* rhombohedral NbBSe in R3̄m, No. 166, neutral vacant boron site (VB), 24-atom host supercell: optB88-vdW N(E) within ~0.4 eV of EF 0.310 states/eV per atom
* tetragonal MnIr₈ in I4/mmm, No. 139: PBEsol N(E) within ~0.4 eV of EF 0.873 states/eV per atom, degree of spin polarisation around EF 5.34 %, maximum local spin moment 2.051 Bohr magnetons
* triclinic ZrSiP₂ in P1, No. 1, tellurium substituting for phosphorus (TeP) (next to 1 Si), 1 out of 14: HSE06 N(E) within ~0.4 eV of EF 0.189 states/eV per atom
* Hf3Ta2NbC6 in Pmm2, N substituting for C (site 2 of 6), 16.7% N: r²SCAN N(E) within ~0.4 eV of EF 0.271 states/eV per atom
* rhombohedral Ca₂RhPt₃ in R3̄m, No. 166, neutral oxygen in an interstitial position (Oᵢ), 24-atom host supercell: SOGGA N(E) within ~0.4 eV of EF 0.533 states/eV per atom
* tetragonal Ca₅Pd₄Au in P4/mmm, No. 123, neutral vacant calcium site (VCa) (site 2 of 3), 40-atom host supercell: r²SCAN+SOC N(E) within ~0.4 eV of EF 0.354 states/eV per atom
* Hf6C5 in R-3m, neutral Hf interstitial, 33-atom cell: r²SCAN N(E) within ~0.4 eV of EF 0.410 states/eV per atom
* tetragonal TiIrCo₂ in P4/mmm, No. 123, zirconium substituting for titanium (ZrTi), 1 out of 8: r²SCAN N(E) within ~0.4 eV of EF 1.004 states/eV per atom
* TaRh6Pt5 in Cmmm, Au substituting for Pt (site 2 of 3), 1 in 15: PBEsol N(E) within ~0.4 eV of EF 1.139 states/eV per atom
* cubic Ti₃TaN in Pm3̄m, No. 221, carbon substituting for nitrogen (CN), 1 out of 8: LDA N(E) within ~0.4 eV of EF 0.708 states/eV per atom
* tetragonal AuCu₃ in I4/mmm, No. 139, neutral vacant copper site (VCu) (site 1 of 2), 32-atom host supercell: r²SCAN+SOC N(E) within ~0.4 eV of EF 0.296 states/eV per atom
* tetragonal Ti₄CoBi₂ in I4/mcm, No. 140: r²SCAN N(E) within ~0.4 eV of EF 0.845 states/eV per atom
* orthorhombic PdCu₅ in Cmmm, No. 65, zinc substituting for palladium (ZnPd), doped with 25% zinc: MGGAC N(E) within ~0.4 eV of EF 0.280 states/eV per atom
* tetragonal MgLaSn₂ in I4̄2m, No. 121, gold substituting for magnesium (AuMg), 1 out of 8: HSE06 N(E) within ~0.4 eV of EF 0.242 states/eV per atom
* Ti2Ru4PtAl3 in R3m, neutral Pt-on-Ru antisite (site 2 of 4), 30-atom cell: OFR2 N(E) within ~0.4 eV of EF 0.232 states/eV per atom
* trigonal Pt₂In₃ in P3̄m1, No. 164, palladium substituting for indium (PdIn) (6-fold site), 1 out of 18: PBEsol N(E) within ~0.4 eV of EF 0.297 states/eV per atom
* Zn7Al in C2/m, neutral Zn vacancy (next to 4 Al and 8 Zn), 32-atom cell: r²SCAN N(E) within ~0.4 eV of EF 0.306 states/eV per atom
* rhombohedral Sc₂Pd₄ZnIn in R3̄m, No. 166, silver substituting for indium (AgIn), 1 out of 4: PBEsol N(E) within ~0.4 eV of EF 0.557 states/eV per atom
* 4Ha-NbSe₂, tellurium substituting for selenium (TeSe) (site 1 of 4), doped with 4.17% tellurium: rev-vdW-DF2 N(E) within ~0.4 eV of EF 0.751 states/eV per atom
* TiRu2IrCo4 in C2/m, Rh substituting for Co (site 1 of 3), 1 in 16: SOGGA N(E) within ~0.4 eV of EF 1.273 states/eV per atom
* rhombohedral NiTeS₂ in R3̄m, No. 166: PBEsol N(E) within ~0.4 eV of EF 0.683 states/eV per atom
* BaCuSn in P-6m2: HSE06 N(E) within ~0.4 eV of EF 0.530 states/eV per atom
* orthorhombic HgPbSn₄TeSSe₄ in Cmmm, No. 65: r²SCAN-L N(E) within ~0.4 eV of EF 0.251 states/eV per atom
* tetragonal Sr₂Pd₄SnSb₃ in P4̄m2, No. 115, neutral vacant antimony site (VSb) (5-fold site), 30-atom host supercell: MS-B86bl N(E) within ~0.4 eV of EF 0.451 states/eV per atom